DFT results

Al₄NiRh₂ in #166, (10-11)-oriented surface, 14.1 Å slab by HSEsol -> density of states within about 0.2 eV of the Fermi energy 0.262 states/eV per atom
In2Al5As7 in Cm, Si substituting for Al (site 2 of 5), 1 in 15 by HSE (remark: doubtful: it includes the strain energy of another functional's geometry) -> ΔE_sub 2.35 eV